DFT results

amorphous SiO2 with 4.1 OH per nm², reaction O-H* + Ru(EtCp)2 → O-Ru(EtCp)* + EtCpH (Ru(EtCp)2 = bis(ethylcyclopentadienyl)ruthenium) at a full inhibitor layer of phenylphosphonic acid (bound by PhPO3H2 + OH* → PC6H6O3* + H2O; 3.4 per nm²), less one molecule per cell,, 1.45 nm² cell
functional: HSE06-D3(BJ)//r2SCAN+rVV10
remark: not checked against measurements; from a constrained structure, not a true saddle; one patch of a glass that a learned potential made; the slab has a lower form
transition-state energy (relative to the separated reactants): 1.72 eV
activation barrier (from the adsorbed state): 2.65 eV

monoclinic HfO2(001) after amination to coverages of 3.8 nm⁻² bridging NH2 and 3.8 nm⁻² bridging OH, reaction O-H* + Ru(tmm)(CO)3 → O-Ru(CO)3(tmm·H)* (Ru(tmm)(CO)3 = tricarbonyl(trimethylenemethane)ruthenium), surface cell area 1.06 nm²
functional: optB88-vdW//r2SCAN+rVV10
remark: r2SCAN+rVV10 missed its lab check on barriers; a lower path may exist; a lower, reacted state exists; crowded by its periodic images; the slab has a lower form
activation barrier (from the adsorbed state): 2.47 eV

clean copper (111) surface, reaction [C6H6N]* + Si(NCO)4 → NCO* + [C6H6N]Si(NCO)3 at a full inhibitor layer of aniline (bound by aniline → C6H6N* + ½ H2; 5.4 per nm²), 10 Pa gas pressure, 1.48 nm² cell
functional: transition-state theory on optB88-vdW//r2SCAN+rVV10
remark: not checked against measurements; a surface atom is drawn up, over an unknown barrier; the separated products may be too high; with estimated vibrations
Arrhenius activation energy of desorption of the gaseous product (250 °C): 0.91 eV
log10 of the rate constant of desorption of the gaseous product in s⁻¹ (250 °C): 10.6

bare cubic TaN(100), distorted, reaction HfCp(NMe2)3 → Hf(C5H5)(NMe2)2* + NMe2* (HfCp(NMe2)3 = (cyclopentadienyl)tris(dimethylamido)hafnium), 1.54 nm² cell
functional: RPBE//r2SCAN+rVV10
remark: r2SCAN+rVV10 missed its lab check on barriers; a structure isn't fully relaxed; includes a rearrangement of the surface; its electronic state is in doubt; the ideal slab's distortion is peculiar to this cell
activation barrier (from the adsorbed state): 0.40 eV